First-principles data

r²SCAN gives an In atom (bonded to 5 O; 3.85 Å from the defect) at interstitial H (charge -1; as H on metal; nearest metals Ga at 1.5 Å, In at 3.0 Å, Ga at 3.2 Å, Ga at 3.4 Å and Ga at 3.5 Å) in InGaZnO4 (amorphous, low density, 4.75 g/cm³) (remark: not checked against measurements; a learned potential made the glass; usually not the lowest form at this charge; without the cell's charged background, about 0.2 eV higher per unit of positive charge; with the core hole its sign may differ) an initial-state In 1s core-level binding energy shift relative to the In average in the defect-free film of -0.56 eV and an initial-state In 1s core-level binding energy shift relative to the same atom in the defect-free structure of -0.21 eV.